Relaxed structures from a DFT study of a Si vacancy near the interface of HfO2/SiO2 on Si0.75Ge0.25(001) strained to Si

They can include metastable forms and reference structures, such as a clean host or a free molecule. Learned potentials proposed many of the starting structures, and made any amorphous part.

A periodic cell (Ge22H4Hf33O130Si99, charge -2), relaxed in r2SCAN:
288
Lattice="10.8885 0 0 0 10.8885 0 1.0626 -0.3853 38.1647" pbc="T T T"
O 2.84 2.724 0.058
O 8.573 7.959 0.098
O 0.355 8.262 0.139
Si 9.782 9.042 0.07
Si 3.954 3.919 0.237
Si 4.051 9.447 0.289
Si 1.598 1.696 0.362
Si 7.329 6.947 0.432
Si 7.552 1.707 0.541
Si 9.106 3.565 0.547
Si 2.762 5.692 1.433
Si 5.655 2.764 1.618
Ge 5.636 8.201 1.552
Si 8.709 10.771 1.597
Ge 2.709 10.845 1.651
Ge 0.065 2.745 1.764
Ge 8.384 5.412 1.862
Si 4.248 1.353 2.905
Si 9.98 6.979 2.907
Ge 7.08 9.582 2.946
Ge 1.499 4.278 2.963
Si 4.224 6.849 2.956
Si 1.3 9.346 2.975
Si 6.893 4.087 3.117
Si 9.791 1.255 3.177
Si 5.623 0.036 4.317
Ge 2.902 2.763 4.307
Ge 8.422 8.106 4.348
Si 2.875 8.242 4.331
Si 8.333 2.698 4.401
Si 5.559 5.496 4.407
Si 0.134 5.555 4.421
Si 0.289 10.823 4.489
Si 6.965 1.357 5.727
Si 4.229 4.123 5.741
Si 1.571 6.845 5.725
Si 4.287 9.537 5.726
Si 1.563 1.399 5.791
Si 9.726 4.095 5.756
Si 6.976 6.832 5.769
Si 9.713 9.531 5.764
Ge 8.337 0.004 7.133
Si 2.965 0.056 7.118
Ge 5.593 2.728 7.098
Ge 2.889 5.485 7.149
Si 8.365 5.472 7.118
Ge 11.06 8.147 7.134
Si 11.079 2.745 7.157
Si 5.638 8.198 7.151
Si 9.723 1.373 8.516
Si 1.523 4.115 8.542
Ge 6.979 4.122 8.512
Si 4.299 6.825 8.532
Ge 1.559 9.575 8.503
Si 4.28 1.378 8.555
Si 9.698 6.8 8.556
Si 6.992 9.532 8.553
Si 5.672 0.033 9.916
Si 11.027 -0.001 9.892
Ge 8.34 2.706 9.932
Si 2.932 2.794 9.883
Si 5.618 5.471 9.927
Si 11.07 5.462 9.932
Ge 2.939 8.183 9.937
Si 8.353 8.184 9.926
Si 1.539 1.395 11.119
Si 4.293 4.116 11.342
Si 9.684 4.119 11.271
Si 1.537 6.819 11.315
Si 6.974 6.83 11.272
Si 9.689 9.541 11.338
Si 4.351 9.567 11.273
Si 6.986 1.347 11.383
Ge 2.939 0.107 12.504
Ge 11.042 2.662 12.532
Si 2.957 5.538 12.688
Ge 8.32 5.48 12.686
Ge 5.666 8.191 12.734
Si 11.08 8.185 12.686
Si 8.326 -0.022 12.783
Si 5.644 2.734 12.753
Ge 1.55 4.072 13.88
Si 1.631 9.597 13.884
Si 4.273 1.332 14.071
Si 9.756 1.32 14.06
Si 9.729 6.848 14.082
Si 6.972 4.103 14.155
Si 4.222 6.907 14.181
Ge 7.024 9.522 14.338
Si 2.628 2.502 15.227
Si 10.903 5.207 15.23
Si 0.535 0.183 15.302
Si 8.7 2.97 15.315
Si 5.83 5.757 15.444
Si 3.248 8.769 15.352
Si 5.043 10.416 15.394
Si 8.237 7.832 15.624
O 1.554 1.384 15.764
O 9.805 4.098 15.819
O 7.044 6.754 15.911
H 0.778 5.811 16.345
O 3.063 3.297 16.585
O 8.164 2.2 16.666
O 11.178 10.258 16.725
H 5.277 -0.045 16.806
O 2.468 8.653 16.838
O 5.119 5.395 16.879
O 8.884 8.067 17.136
Si 1.266 9.366 17.681
Si 2.595 3.372 18.124
O 6.473 3.54 18.097
Si 7.862 2.71 18.164
O 10.03 5.906 18.19
O 1.07 3.967 18.254
Si 5.311 4.649 18.283
Si 9.78 7.498 18.364
O 11.21 8.254 18.392
O 9.228 3.457 18.672
O 2.686 1.898 18.763
O 3.825 4.213 18.806
Si 10.503 4.481 18.817
O 1.948 10.258 18.857
O 7.471 1.482 19.123
O 5.937 5.577 19.465
Si 2.064 0.751 19.694
O 9.004 7.739 19.807
O 0.565 1.278 20.069
O 6.674 10.063 20.153
Si 7.539 0.541 20.417
O 10.727 4.72 20.396
O 9.131 0.247 20.627
O 2.925 0.565 21.049
Si 6.386 5.181 20.971
Si 10.394 1.028 21.235
O 7.831 4.524 21.248
Si 9.198 7.983 21.398
Hf 6.003 8.789 21.477
O 5.286 4.149 21.611
O 6.386 6.651 21.684
O 7.073 1.214 21.804
O 3.255 5.746 21.844
O 10.366 8.943 21.772
Hf 9.719 4.457 22.001
O 10.033 2.41 22.082
O 4.152 8.219 22.055
O 7.857 8.563 22.228
O 2.852 3.133 22.341
O 9.321 6.571 22.252
O 1.553 7.686 22.326
Si 3.892 4.353 22.37
O 11.051 0.274 22.514
Si 3.017 7.175 22.548
O 5.404 10.263 22.738
Hf 3.149 1.025 22.96
O 11.294 4.804 23.321
Hf 0.696 9.225 23.303
Hf 7.581 6.627 23.508
O 2.588 9.943 23.457
Hf 6.587 0.844 23.695
O 4.912 1.951 23.738
O 1.593 1.804 23.912
O 3.844 4.585 24.029
O 6.468 5 23.993
Hf 10.439 1.532 24.141
O 8.86 4.858 24.125
O 8.412 1.972 24.174
O 3.351 7.195 24.221
O 5.882 7.606 24.217
Hf 4.444 9.188 24.296
Hf 1.845 3.817 24.355
O 11.467 7.817 24.833
Hf 10.433 6.025 24.909
O 10.637 10.588 24.903
O 8.733 7.445 24.959
O 6.223 10.143 25.054
O 3.72 0.33 25.211
Hf 7.5 3.597 25.184
Hf 5.04 5.913 25.168
O 11.004 3.066 25.436
O 1.384 5.473 25.641
O 6.582 1.666 25.706
Hf 4.538 2.191 25.876
O 2.716 3.006 26.085
O 5.588 4.002 26.105
Hf 2.167 7.304 26.191
O 3.721 8.765 26.197
O 6.704 6.264 26.493
O 3.766 6.01 26.694
O 8.601 9.765 26.691
O 9.796 5.99 26.781
Hf 6.81 -0.246 26.922
O 1.454 0.768 27.009
Hf 8.301 7.582 26.957
O 1.281 9.11 27.031
Hf 10.52 10.412 26.963
O 7.998 3.754 27.07
Hf 3.02 10.47 27.067
O 9.922 1.444 27.193
Hf 0.95 2.709 27.35
O 4.699 0.884 27.508
O 6.492 8.809 27.708
Hf 6.511 4.91 28.069
O 1.971 6.914 28.248
O 9.972 7.941 28.191
O 7.268 1.132 28.35
O 10.388 3.906 28.363
Hf 8.877 2.485 28.543
O 2.238 3.806 28.506
O 4.905 3.684 28.642
Hf 3.387 5.472 28.712
O 8.025 6.169 28.718
Hf 9.956 5.839 28.928
O 5.238 6.389 29.022
O 2.765 9.737 29.025
O 10.622 10.332 29.036
Hf 0.837 8.505 29.141
Hf 5.601 1.883 29.374
O 0.932 1.87 29.505
Hf 5.768 8.335 29.544
O 7.31 3.467 29.569
O 5.421 10.498 29.821
O 3.728 1.517 30.047
O 11.096 6.907 30.257
O 9.287 1.873 30.427
Hf 2.358 2.977 30.396
O 7.384 8.209 30.511
O 2.908 5.097 30.593
Hf 3.611 10.375 30.677
Hf 10.908 0.484 30.754
O 9.568 4.653 30.904
O 4.389 8.469 31.012
O 0.91 9.341 31.04
O 5.848 2.501 31.395
Hf 7.943 3.226 31.572
O 1.951 0.848 31.747
O 1.064 3.638 31.86
Si 10.592 4.47 32.137
Si 7.737 8.358 32.084
O 7.073 4.907 32.228
O 3.505 3.359 32.262
O 9.187 7.753 32.291
Hf 11.188 7.822 32.29
O 9.887 0.117 32.435
O 2.404 7.172 32.429
O 7.509 9.902 32.477
Si 4.841 2.573 32.686
Hf 2.542 5.156 32.743
O 7.783 1.667 32.76
O 11.267 5.768 32.813
O 3.2 9.819 32.813
O 6.512 7.555 32.89
O 4.266 1.078 33.01
Si 8.413 0.226 33.093
Si 2.743 0.452 33.144
O 4.725 5.925 33.1
Hf 4.074 7.944 33.095
O 9.736 3.554 33.208
Si 6.375 5.907 33.257
O 5.448 3.283 34.013
O 11.103 8.794 33.992
O 1.91 0.744 34.452
O 8.247 0.053 34.706
O 2.58 5.247 34.711
O 7.16 5.796 34.671
Si 9.973 3.407 34.89
O 3.424 7.717 34.926
O 11.511 2.862 35.186
O 9.203 7.455 35.292
O 3.473 2.498 35.441
O 8.774 2.481 35.401
O 9.635 4.899 35.383
Si 10.694 8.143 35.411
Si 1.945 1.914 35.599
Si 5.098 2.775 35.553
Si 8.482 6.038 35.616
O 11.761 6.941 35.608
Si 7.801 1.215 35.748
O 6.191 1.555 35.69
Si 2.461 6.58 35.678
O 10.78 9.183 36.656
O 5.375 3.808 36.769
O 1.856 1.224 37.045
O 7.927 5.972 37.123
O 8.149 0.738 37.226
H 5.75 9.749 37.293
H 10.624 3.577 37.355
O 4.057 7.966 37.831
Si 2.782 6.966 38.013

A periodic cell (Ge22H4Hf33O130Si99, charge -1, net moment 1 μB), relaxed in r2SCAN:
288
Lattice="10.8885 0 0 0 10.8885 0 1.0626 -0.3853 38.1647" pbc="T T T"
O 2.852 2.698 0.08
O 8.594 7.987 0.136
Si 9.804 9.065 0.057
Si 3.957 3.905 0.232
O 0.369 8.27 0.182
Si 4.046 9.438 0.284
Si 1.585 1.697 0.357
Si 7.343 6.975 0.426
Si 7.558 1.721 0.527
Si 9.123 3.577 0.538
Si 2.77 5.684 1.42
Si 5.66 2.759 1.617
Ge 5.638 8.206 1.551
Ge 2.678 10.822 1.633
Si 8.716 10.789 1.586
Ge 0.067 2.75 1.773
Ge 8.408 5.437 1.843
Si 4.233 1.34 2.909
Si 4.235 6.833 2.944
Ge 7.079 9.601 2.93
Ge 1.515 4.276 2.959
Si 9.967 6.979 3.02
Si 1.301 9.331 3.043
Si 6.919 4.095 3.119
Si 9.787 1.261 3.177
Si 5.622 0.037 4.318
Ge 2.905 2.762 4.311
Si 8.336 2.696 4.408
Si 5.567 5.491 4.405
Si 2.893 8.2 4.35
Ge 8.394 8.151 4.378
Si 0.176 5.532 4.458
Si 0.258 10.828 4.511
Si 6.961 1.358 5.733
Si 4.238 4.118 5.744
Si 4.289 9.539 5.729
Si 1.573 1.393 5.793
Si 9.722 4.088 5.769
Si 1.587 6.835 5.763
Si 6.974 6.822 5.776
Si 9.705 9.536 5.802
Si 2.969 0.052 7.127
Ge 5.596 2.727 7.107
Si 8.367 5.471 7.129
Ge 8.327 0.013 7.154
Si 11.082 2.739 7.161
Ge 2.906 5.471 7.17
Ge 11.065 8.146 7.152
Si 5.637 8.194 7.154
Si 9.723 1.377 8.528
Si 1.53 4.105 8.55
Ge 6.981 4.12 8.522
Si 4.308 6.822 8.544
Ge 1.564 9.576 8.515
Si 4.284 1.376 8.562
Si 9.7 6.797 8.567
Si 6.986 9.531 8.561
Si 5.672 0.032 9.925
Si 11.031 0.002 9.899
Ge 8.343 2.709 9.943
Si 2.937 2.789 9.893
Si 5.625 5.47 9.938
Si 11.073 5.455 9.935
Ge 2.946 8.183 9.944
Si 8.352 8.183 9.932
Si 1.542 1.394 11.128
Si 4.298 4.115 11.349
Si 9.688 4.119 11.28
Si 1.542 6.814 11.316
Si 6.978 6.829 11.283
Si 9.688 9.543 11.342
Si 4.355 9.566 11.283
Si 6.988 1.346 11.388
Ge 2.943 0.107 12.511
Ge 11.046 2.663 12.539
Si 2.961 5.537 12.693
Ge 8.325 5.479 12.695
Ge 5.67 8.192 12.742
Si 11.083 8.184 12.681
Si 8.328 -0.021 12.789
Si 5.649 2.733 12.759
Ge 1.553 4.074 13.884
Si 1.632 9.596 13.882
Si 4.276 1.332 14.077
Si 9.758 1.321 14.063
Si 9.734 6.851 14.083
Si 6.974 4.103 14.162
Si 4.225 6.909 14.183
Ge 7.025 9.524 14.344
Si 2.63 2.503 15.231
Si 10.908 5.211 15.233
Si 0.535 0.18 15.303
Si 8.703 2.97 15.32
Si 5.831 5.759 15.448
Si 3.248 8.768 15.354
Si 5.043 10.416 15.399
Si 8.241 7.835 15.628
O 1.557 1.381 15.757
O 9.808 4.102 15.814
O 7.05 6.753 15.902
H 0.785 5.817 16.345
O 3.063 3.3 16.585
O 8.172 2.196 16.667
O 11.178 10.254 16.719
H 5.279 -0.043 16.81
O 2.465 8.65 16.834
O 5.115 5.405 16.879
O 8.887 8.071 17.134
Si 1.266 9.366 17.682
Si 2.594 3.377 18.126
O 6.474 3.545 18.072
Si 7.862 2.714 18.163
O 1.069 3.972 18.248
O 10.03 5.909 18.182
Si 5.313 4.651 18.281
Si 9.78 7.5 18.366
O 11.21 8.255 18.391
O 9.226 3.464 18.668
O 2.685 1.902 18.76
O 3.826 4.217 18.803
Si 10.503 4.486 18.816
O 1.953 10.263 18.848
O 7.463 1.493 19.125
O 5.944 5.575 19.46
Si 2.062 0.753 19.69
O 9.002 7.741 19.805
O 0.562 1.277 20.06
O 6.67 10.07 20.151
Si 7.534 0.548 20.418
O 10.729 4.726 20.392
O 9.127 0.253 20.625
O 2.922 0.565 21.044
Si 6.387 5.184 20.97
Si 10.393 1.031 21.23
O 7.832 4.528 21.248
Si 9.197 7.988 21.397
Hf 6.003 8.794 21.475
O 5.286 4.152 21.607
O 6.384 6.655 21.68
O 7.068 1.22 21.804
O 3.255 5.75 21.838
O 10.366 8.949 21.766
Hf 9.719 4.461 21.997
O 10.034 2.414 22.077
O 4.153 8.224 22.062
O 7.855 8.568 22.226
O 2.852 3.136 22.336
O 9.322 6.576 22.25
O 1.554 7.691 22.321
Si 3.891 4.357 22.364
O 11.054 0.279 22.508
Si 3.016 7.177 22.545
O 5.398 10.271 22.737
Hf 3.146 1.027 22.953
O 11.295 4.809 23.317
Hf 0.696 9.229 23.298
Hf 7.581 6.629 23.504
O 2.588 9.947 23.458
Hf 6.58 0.849 23.693
O 4.904 1.954 23.742
O 1.595 1.808 23.909
O 3.843 4.589 24.023
O 6.47 5.001 23.991
Hf 10.439 1.536 24.133
O 8.861 4.86 24.121
O 8.411 1.975 24.172
O 3.349 7.196 24.219
O 5.882 7.607 24.216
Hf 1.845 3.822 24.349
Hf 4.445 9.187 24.29
O 11.467 7.82 24.829
Hf 10.433 6.028 24.903
O 10.636 10.594 24.898
O 8.732 7.446 24.956
O 6.226 10.145 25.049
O 3.721 0.333 25.215
Hf 7.505 3.601 25.181
Hf 5.039 5.914 25.164
O 11.005 3.068 25.432
O 1.383 5.475 25.639
O 6.581 1.668 25.705
Hf 4.542 2.194 25.882
O 2.72 3.007 26.077
O 5.589 4.003 26.101
Hf 2.167 7.306 26.183
O 3.721 8.768 26.193
O 6.703 6.265 26.493
O 3.766 6.011 26.691
O 8.604 9.764 26.687
O 9.793 5.99 26.777
Hf 6.822 -0.245 26.915
O 1.455 0.771 27.007
Hf 8.301 7.58 26.952
O 1.282 9.113 27.026
Hf 10.523 10.417 26.956
O 7.997 3.754 27.071
Hf 3.02 10.471 27.062
O 9.923 1.447 27.191
Hf 0.95 2.712 27.342
O 4.69 0.889 27.51
O 6.489 8.815 27.705
Hf 6.511 4.911 28.066
O 1.968 6.913 28.243
O 9.973 7.939 28.188
O 7.265 1.132 28.348
O 10.389 3.906 28.361
Hf 8.877 2.486 28.54
O 2.239 3.805 28.502
O 4.907 3.675 28.633
Hf 3.383 5.475 28.704
O 8.026 6.167 28.717
Hf 9.956 5.84 28.921
O 5.235 6.388 29.02
O 2.77 9.732 29.019
O 10.622 10.332 29.031
Hf 0.838 8.507 29.132
Hf 5.601 1.88 29.376
O 0.932 1.87 29.505
Hf 5.767 8.336 29.54
O 7.308 3.466 29.57
O 5.417 10.496 29.822
O 3.729 1.516 30.055
O 11.095 6.91 30.257
O 9.286 1.873 30.427
Hf 2.358 2.977 30.39
O 7.383 8.211 30.51
O 2.909 5.099 30.59
Hf 10.907 0.485 30.747
Hf 3.605 10.372 30.673
O 9.566 4.654 30.904
O 4.39 8.468 31.015
O 0.921 9.344 31.033
O 5.85 2.498 31.399
Hf 7.943 3.227 31.568
O 1.949 0.849 31.751
O 1.068 3.644 31.858
Si 10.594 4.474 32.133
Si 7.735 8.365 32.081
O 7.078 4.905 32.24
O 3.507 3.362 32.261
O 9.187 7.764 32.296
Hf 11.188 7.824 32.273
O 9.889 0.111 32.431
O 2.406 7.173 32.425
O 7.504 9.908 32.478
Si 4.84 2.574 32.685
Hf 2.542 5.158 32.729
O 7.791 1.673 32.768
O 11.267 5.772 32.812
O 3.202 9.821 32.816
O 6.514 7.558 32.891
O 4.263 1.084 33.026
Si 8.416 0.228 33.087
Si 2.743 0.453 33.144
O 4.727 5.928 33.105
Hf 4.075 7.947 33.086
O 9.743 3.557 33.209
Si 6.377 5.912 33.258
O 5.446 3.285 34.016
O 11.123 8.786 33.988
O 1.911 0.744 34.456
O 8.256 0.055 34.705
O 2.575 5.244 34.709
O 7.159 5.807 34.68
Si 9.974 3.413 34.883
O 3.417 7.721 34.927
O 11.51 2.866 35.194
O 9.208 7.466 35.301
O 8.778 2.489 35.409
O 9.637 4.903 35.386
Si 10.703 8.143 35.401
O 3.473 2.497 35.46
Si 5.098 2.77 35.548
Si 1.942 1.916 35.595
Si 8.488 6.046 35.61
O 11.756 6.937 35.633
Si 7.806 1.219 35.738
O 6.195 1.555 35.693
Si 2.459 6.579 35.66
O 10.8 9.188 36.649
O 5.374 3.798 36.775
O 1.846 1.231 37.049
O 7.948 5.988 37.129
O 8.154 0.744 37.223
H 5.738 9.768 37.303
H 10.664 3.596 37.36
O 4.068 7.946 37.828
Si 2.781 6.959 37.993

A periodic cell (Ge22H4Hf33O130Si99, charge -4), relaxed in r2SCAN:
288
Lattice="10.8885 0 0 0 10.8885 0 1.0626 -0.3853 38.1647" pbc="T T T"
O 2.877 2.679 0.076
O 8.622 7.922 0.081
Si 9.921 8.939 0.077
Si 4.015 3.847 0.256
Si 3.99 9.456 0.309
Si 1.612 1.681 0.37
Si 7.351 6.945 0.415
Si 7.589 1.67 0.546
Si 9.131 3.545 0.572
O 1.705 6.354 0.772
Ge 5.617 8.174 1.526
Si 5.703 2.719 1.641
Si 2.86 5.5 1.604
Si 8.736 10.729 1.594
Ge 2.744 -0.01 1.704
Ge 0.082 2.71 1.791
Ge 8.38 5.395 1.861
Si 9.994 6.96 2.852
Si 1.311 9.324 2.912
Ge 7.079 9.556 2.931
Si 4.293 1.346 2.953
Si 4.268 6.82 2.997
Si 6.915 4.063 3.135
Ge 1.536 4.155 3.074
Si 9.79 1.217 3.186
Si 5.646 -0.001 4.341
Ge 8.431 8.065 4.325
Si 2.872 8.222 4.319
Ge 2.937 2.685 4.398
Si 8.352 2.674 4.418
Si 0.143 5.534 4.407
Si 5.588 5.461 4.443
Si 0.301 10.773 4.473
Si 6.985 1.328 5.745
Si 1.579 6.817 5.722
Si 4.292 9.501 5.736
Si 1.569 1.322 5.825
Si 4.25 4.094 5.782
Si 9.743 4.075 5.766
Si 7.004 6.803 5.786
Si 9.721 9.49 5.756
Ge 8.358 -0.033 7.141
Ge 5.616 2.693 7.127
Si 8.383 5.439 7.139
Ge 11.069 8.113 7.138
Si 2.979 0.002 7.152
Si 0.204 2.71 7.164
Ge 2.895 5.462 7.164
Si 5.651 8.164 7.159
Si 9.737 1.339 8.528
Ge 6.999 4.089 8.536
Si 4.312 6.794 8.546
Ge 1.568 9.527 8.526
Si 4.294 1.342 8.575
Si 1.536 4.08 8.554
Si 9.715 6.767 8.572
Si 7.004 9.501 8.564
Si 5.687 -0.002 9.934
Si 11.041 -0.034 9.905
Ge 8.357 2.668 9.95
Si 2.946 2.762 9.898
Si 5.63 5.438 9.941
Si 11.083 5.425 9.948
Si 8.366 8.15 9.938
Ge 2.954 8.144 9.957
Si 1.553 1.36 11.132
Si 9.698 4.081 11.289
Si 1.553 6.78 11.332
Si 6.987 6.796 11.287
Si 4.365 9.532 11.292
Si 7 1.312 11.4
Si 4.308 4.084 11.359
Si 9.701 9.509 11.351
Ge 2.952 0.073 12.519
Ge 11.057 2.624 12.546
Ge 8.328 5.439 12.697
Si 2.974 5.507 12.704
Ge 5.678 8.158 12.748
Si 11.095 8.152 12.694
Si 8.342 -0.058 12.795
Si 5.658 2.702 12.766
Ge 1.566 4.038 13.886
Si 1.642 9.565 13.9
Si 4.285 1.302 14.082
Si 9.771 1.281 14.073
Si 9.742 6.81 14.081
Si 6.977 4.071 14.176
Si 4.231 6.886 14.197
Ge 7.041 9.487 14.348
Si 2.644 2.476 15.24
Si 10.918 5.173 15.231
Si 0.546 0.146 15.324
Si 8.71 2.931 15.322
Si 3.26 8.748 15.374
Si 5.059 10.387 15.398
Si 5.831 5.731 15.463
Si 8.259 7.794 15.625
O 1.566 1.355 15.749
O 9.819 4.062 15.802
O 7.059 6.722 15.9
H 0.803 5.781 16.335
O 3.071 3.27 16.591
O 8.183 2.153 16.664
O 11.204 10.236 16.746
H 5.305 -0.069 16.805
O 5.108 5.4 16.892
O 2.489 8.645 16.856
O 8.919 8.03 17.116
Si 1.289 9.351 17.726
O 6.494 3.545 18.017
Si 2.603 3.326 18.142
O 10.054 5.859 18.148
Si 7.86 2.682 18.162
O 1.078 3.927 18.248
Si 5.324 4.628 18.291
Si 9.802 7.448 18.361
O 11.231 8.21 18.38
O 2.69 1.846 18.746
O 9.234 3.421 18.655
O 3.841 4.173 18.801
Si 10.511 4.445 18.829
O 1.966 10.234 18.897
O 7.395 1.473 19.103
O 5.961 5.538 19.465
Si 2.117 0.728 19.765
O 9.001 7.668 19.774
O 0.621 1.256 20.133
O 6.696 10 20.086
O 9.181 0.222 20.416
Si 7.57 0.47 20.355
O 10.734 4.711 20.389
Si 6.415 5.162 20.987
O 2.991 0.573 21.087
Si 10.356 0.994 21.208
O 7.858 4.51 21.244
Si 9.239 7.947 21.366
Hf 6.03 8.771 21.474
O 5.311 4.139 21.616
O 10.458 8.873 21.631
O 6.414 6.643 21.67
O 7.211 1.095 21.782
O 3.308 5.728 21.877
O 9.986 2.387 22.018
Hf 9.759 4.425 22.035
O 4.161 8.207 22.034
O 9.35 6.554 22.245
O 7.913 8.558 22.189
O 2.862 3.141 22.304
O 1.571 7.647 22.322
Si 3.923 4.326 22.403
O 10.824 0.188 22.53
Si 3.039 7.159 22.55
O 5.466 10.221 22.714
Hf 3.184 1.121 23.072
O 11.31 4.759 23.328
Hf 0.7 9.208 23.263
O 2.56 9.933 23.441
Hf 7.61 6.634 23.504
O 5.086 1.969 23.579
Hf 6.652 0.812 23.675
O 1.434 1.783 23.785
O 6.475 5.028 24.003
Hf 10.381 1.505 24.148
O 8.389 2.022 24.146
O 3.912 4.535 24.07
O 8.862 4.866 24.124
O 3.366 7.191 24.221
O 5.893 7.622 24.176
Hf 4.427 9.204 24.253
Hf 1.898 3.676 24.407
O 11.467 7.809 24.799
Hf 10.479 5.993 24.894
O 8.739 7.47 24.945
O 10.621 10.573 24.93
O 3.702 0.378 25.116
O 6.165 10.147 25.056
Hf 7.467 3.603 25.176
Hf 5.043 5.953 25.166
O 10.969 3.043 25.469
Hf 4.439 2.321 25.627
O 6.555 1.683 25.68
O 1.398 5.485 25.658
O 2.639 3.022 26.234
O 5.592 4.076 26.152
Hf 2.154 7.331 26.179
O 3.693 8.814 26.164
O 6.681 6.345 26.496
O 3.772 6.063 26.713
O 8.531 9.819 26.681
O 9.795 6.029 26.774
Hf 6.707 -0.163 26.898
Hf 8.277 7.65 26.921
O 1.397 0.781 27.027
O 1.252 9.13 27.015
Hf 10.468 10.405 26.962
Hf 3.019 10.556 26.996
O 7.978 3.798 27.063
O 9.869 1.444 27.224
Hf 0.903 2.729 27.372
O 4.672 0.902 27.468
O 6.444 8.865 27.706
Hf 6.471 4.961 28.043
O 9.958 8.022 28.142
O 1.94 6.947 28.249
O 7.212 1.176 28.363
O 10.33 3.938 28.385
Hf 8.82 2.52 28.517
O 2.138 3.901 28.573
O 4.838 3.778 28.681
Hf 3.367 5.514 28.713
O 8.011 6.215 28.702
Hf 9.934 5.889 28.871
O 5.218 6.448 29.033
O 2.748 9.773 28.971
Hf 0.836 8.554 29.108
O 10.599 10.365 29.058
Hf 5.518 1.931 29.297
O 0.906 1.913 29.534
Hf 5.734 8.395 29.519
O 7.253 3.516 29.552
O 5.36 10.541 29.828
O 3.673 1.558 30.042
O 11.039 6.979 30.246
O 9.24 1.911 30.421
Hf 2.331 3.036 30.404
O 7.353 8.284 30.5
O 2.906 5.17 30.629
Hf 3.539 10.409 30.639
Hf 10.876 0.534 30.738
O 9.522 4.673 30.937
O 4.336 8.506 31.002
O 0.952 9.389 31.031
O 5.811 2.53 31.382
Hf 7.894 3.258 31.525
O 1.924 0.902 31.768
O 1.046 3.692 31.88
Si 7.708 8.418 32.066
Si 10.56 4.508 32.151
O 7.043 4.94 32.233
Hf 11.16 7.876 32.249
O 3.485 3.409 32.286
O 9.155 7.811 32.283
O 9.858 0.155 32.426
O 2.365 7.227 32.438
O 7.472 9.954 32.492
Si 4.826 2.619 32.681
Hf 2.511 5.208 32.729
O 7.765 1.727 32.779
O 11.235 5.822 32.801
O 3.191 9.875 32.817
O 6.492 7.601 32.879
Si 8.391 0.279 33.082
Si 2.732 0.504 33.144
O 4.248 1.14 33.058
O 4.703 5.981 33.108
Hf 4.051 8 33.05
Si 6.351 5.956 33.243
O 9.751 3.586 33.252
O 5.438 3.323 34.023
O 11.03 8.874 33.963
O 1.908 0.791 34.468
O 8.257 0.099 34.705
O 2.584 5.319 34.721
O 7.134 5.839 34.668
Si 9.975 3.452 34.911
O 3.38 7.821 34.906
O 11.513 2.906 35.242
O 9.146 7.513 35.304
O 9.617 4.941 35.414
Si 10.648 8.186 35.364
O 3.474 2.541 35.488
O 8.789 2.52 35.456
O 11.682 6.948 35.472
Si 1.947 1.948 35.617
Si 5.102 2.802 35.552
Si 8.454 6.077 35.606
Si 2.398 6.689 35.617
O 6.198 1.584 35.698
Si 7.81 1.248 35.751
O 10.849 9.141 36.669
O 5.4 3.802 36.804
O 1.866 1.236 37.063
O 7.902 5.994 37.121
O 8.144 0.745 37.233
H 5.699 9.703 37.288
H 10.662 3.574 37.394
Si 2.466 7.236 37.938
O 3.84 8.115 37.911
